DFT results

At the r2SCAN+rVV10 on rescaled PBEsol geometries level, the close-packed A-step edge (square microfacet) on the (111) face of cubic cobalt (Fm-3m, No. 225) (vicinal model: unreconstructed (223), single-height steps, terrace width = 9.9 Å) (remark: this method missed its lab check) shows a step formation energy E_step per unit cell along the step of 422 meV and an E_step per unit length of 170.2 meV/Å. According to LDA on rescaled PBEsol geometries, the surface step with line direction [011] on the (100) plane of cubic nickel (Fm-3m, No. 225) (vicinal model: unreconstructed (11 -1 1), single-height steps, terrace width = 13.5 Å) (remark: the same calculation in r2SCAN+rVV10 missed its lab check) has a step formation energy E_step per unit cell along the step of 219 meV and an E_step per unit length of 90.3 meV/Å. At the LDA on rescaled PBEsol geometries level, the surface step with line direction [011] on the (100) plane of cubic platinum (Fm-3m, No. 225) (vicinal model: unreconstructed (3 -1 1), single-height steps, terrace width = 4.2 Å) (remark: the same calculation in r2SCAN+rVV10 missed its lab check) shows a step formation energy E_step per unit cell along the step of 148 meV and an E_step per unit length of 53.5 meV/Å. At the RPBE on rescaled PBEsol geometries level, the A step (close-packed, with a square microfacet) on the Ti-ended (111) surface of TiN (Fm-3m) (unreconstructed, one layer high, from the vicinal (113) surface with terraces 4.3 Å wide, lowest-energy edge termination in PBEsol at midway chemical potentials, whose least coordinated atom is N with 3 neighbours, with 1.3 more N atoms per period than the crystal and its terraces would have) (remark: the same calculation in r2SCAN+rVV10 missed its lab check; the unreconstructed terrace may be unstable against steps) shows a step energy per repeat unit at the midpoint of the pure-element chemical potential limits of -751 meV, a step formation energy β per unit length (chemical potentials halfway between the elemental limits) of -248.1 meV/Å, a step energy per repeat unit under Ti-rich conditions (Δμ_Ti = 0 relative to elemental Ti) of 1295 meV and a step energy per repeat unit under N-rich conditions (Δμ_N = 0 relative to elemental N) of -2797 meV.